Computed values

a calculation of effective masses (r2SCAN on HSE06's structure, without spin-orbit coupling) predicts that orthorhombic NaSrSb (space group Pnma) has a hole mass in the lightest direction of 0.40 mₑ, a hole mass in the heaviest direction of 1.59 mₑ, a holes' distance to the next band at their edge of 0.02 eV, an electrons' least distance to the next band, among the states near their edge of 0.00 eV, a holes' least distance to the next band, among the states near their edge of 0.00 eV and a mean mass of the heavier carrier in r2SCAN of 0.67 mₑ.
a calculation of effective masses (r2SCAN on HSE06's structure, without spin-orbit coupling) gives monoclinic CuScSeS (space group C2/m) a hole mass in the lightest direction of 0.26 mₑ, a hole mass in the heaviest direction of 1.28 mₑ, a holes' distance to the next band at their edge of 0.10 eV, an electrons' least distance to the next band, among the states near their edge of 0.19 eV, a holes' least distance to the next band, among the states near their edge of 0.04 eV and a distance from the electrons' edge to the other spin's of 0.00 eV.